Calculated properties

r2SCAN meta-GGA gives Al3GaW3Ge2 (#5) a lightness in the CIE L*a*b* color space of 72, a redness (a*) of 2, a yellowness (b*) of 2 and a colour coordinate C* (CIELAB) of 3.
r2SCAN meta-GGA predicts that Zn2IrMgBa (#123) has a bare plasma frequency ωpl of 4.39 eV, a Fermi-surface rms average of vF of 5.79 ×10⁵ m/s, a bulk resistivity × electron mean free path of 16.7 ×10⁻¹⁶ Ω m², a lowest Drude plasma frequency of 4.31 eV, a Drude plasma energy (maximum over directions) of 4.42 eV and a figure of merit ρλ along the optimal transport axis of 16.5 ×10⁻¹⁶ Ω m².
r2SCAN+rVV10 gives La2OSe2 (Pnma) an E_form of -2.89 eV/atom.
r2SCAN meta-GGA gives Tm6RuO12 (R-3) a local magnetic moment on Ru excluding 4f moments of 1.11 μ_B.
r2SCAN meta-GGA predicts that AlPd9Nb2 (#123) has a bare plasma frequency ωpl of 2.85 eV, a Fermi-surface rms average of vF of 2.53 ×10⁵ m/s, a bulk resistivity × electron mean free path of 18.5 ×10⁻¹⁶ Ω m², a lowest Drude plasma frequency of 2.37 eV, a Drude plasma energy (maximum over directions) of 3.06 eV and a figure of merit ρλ along the optimal transport axis of 15.8 ×10⁻¹⁶ Ω m².
r2SCAN meta-GGA gives V3CrS6 (#1) a net magnetic moment μ of 0.90 μ_B/atom.
r2SCAN+U+rVV10 gives MnHoCsCl6 (#149) a density of states effective mass for electrons of 8.3 m_e, an effective density of states at the conduction band edge at 300 K of 6.1e+20 cm⁻³, a CB1–CB2 separation within the CBM spin channel of 0.00 eV, an opposite-spin CB edge relative to the overall CB minimum of 0.08 eV, a mh* of 12 m_e and a m*_DOS,h of 9.6 m_e.
r2SCAN+U gives FePtO4 (Cmmm) a width of the hyperbolic region of 0.00 eV and an average interband ε₂ between 800 and 2500 nm of 6.8.